Formula, Space group, System, Theory, Remark, Result
Ga2InAu4 (10-11), No. 166, slab thickness = 10.9 Å, MACE-MPA-0 (machine-learned potential), -, surface energy σ 0.42 J/m2
ZnCd5O6 (010), No. 12, slab thickness = 14.7 Å, optPBE-vdW, doubtful: it includes the strain energy of another functional's geometry, surface energy σ 1.22 J/m2
ScGe2, No. 63, "point defect Ga(Ge) (next to 2 Ge and 6 Sc), 1-in-36 replacement", DFT (PBEsol), -, density of states within about 0.4 eV of the Fermi energy 0.436 states/eV per atom
Al3Ni2Y, No. 191, "point defect Si(Al) (site 1 of 2), 1-in-18 replacement", r2SCAN-L, -, density of states within about 0.4 eV of the Fermi energy 0.458 states/eV per atom
SrO3 (100), No. 41, slab thickness = 11.7 Å, sX-LDA, -, theoretical band gap Eg 4.47 eV
rutile IrO2 (100), -, slab thickness = 11.2 Å, DFT (PBEsol), -, surface energy σ 2.27 J/m2
YBaF5, No. 123, "point defect Vac(Y)⁰, 28-atom supercell, elemental reference states", DFT (PBEsol), -, E_form 19.12 eV
CdZnGe2As4, No. 1, -, vdW-DF3-opt1, doubtful: it includes the strain energy of another functional's geometry, ΔHf -0.07 eV atom⁻¹
NaAg3ZrSe2S2, Cmm2, -, HSE06 hybrid DFT, -, compression modulus 30 GPa
FeRuSrO6 (11-20), No. 149, slab thickness = 5.0 Å, r2SCAN meta-GGA, -, surface energy σ 0.58 J/m2
Cu3SbTe4, Pmn21, -, DFT (PBEsol), -, frequency of the lowest Γ-point optical mode (negative values denote imaginary frequencies) 31.24 1/cm
GeS2, No. 43, "point defect C(S) (site 1 of 3), 1-in-24 replacement", r2SCAN meta-GGA, -, substitution energy 4.67 eV
L12 Pd3Fe, -, "point defect Ca(Pd), 1-in-24 replacement", HSE06 hybrid DFT, doubtful: it includes the strain energy of another functional's geometry, substitution energy 0.07 eV
ZnMgSe2, No. 8, "point defect Vac(Mg)⁰ (site 2 of 2), biaxially strained by +0.8% in the (10-10) plane ({211} in cubic notation), cell of 32 atoms", SOGGA, -, theoretical largest energy gap near the Fermi level 1.483 eV; theoretical E_LUMO − E_HOMO 0.000 eV
In2NAs, P1, "neutral In vacancy (site 6 of 6), 24-atom cell", r2SCAN+D3(BJ), "doubtful: the moment doesn't fit the electron count, so bands are partly filled on this k-mesh", net spin magnetization integrated over the cell 2.333 μ_B; largest local spin magnetic moment μ_spin 0.637 μ_B
SnGeSi6, No. 156, "point defect As(Ge), 1-in-4 replacement", DFT (PBEsol), -, substitution energy 0.35 eV